DFT results

ScFr₃F₆ (space group Fm-3m) / r²SCAN / density 5.87 g/cm³ / energy above competing phases 10 meV/atom
WSnZnSe₅ (space group P1) / r²SCAN+rVV10 / density 6.64 g/cm³ / energy above competing phases 43 meV/atom / cohesive energy 3.94 eV/atom
Rh₂Li₁₀H₇ (space group P4/mmm) / r²SCAN / density 2.50 g/cm³ / cohesive energy 2.58 eV/atom / states at Fermi level 0.19 per eV per atom
Nb₅N₂ (space group P-1) / r²SCAN / density 8.24 g/cm³ / energy above competing phases 16 meV/atom / cohesive energy 6.85 eV/atom / states at Fermi level 0.50 per eV per atom
Ti₂KF₇ (space group I4/mmm) / r²SCAN+U / density 3.49 g/cm³ / energy above competing phases 54 meV/atom
PdCa₂Si (space group Pmc2₁), spin polarisation off / r²SCAN / density 3.77 g/cm³ / cohesive energy 3.92 eV/atom / states at Fermi level 0.415 per eV per atom
Th₄NiN₄ (space group P4/nmm) / r²SCAN / density 11.56 g/cm³ / energy above competing phases 27 meV/atom / cohesive energy 6.82 eV/atom / states at Fermi level 0.47 per eV per atom
K6Sr2Ti3Ru4TeO24 (space group R-3m) / r²SCAN / density 5.11 g/cm³ / energy above competing phases 53 meV/atom / cohesive energy 5.01 eV/atom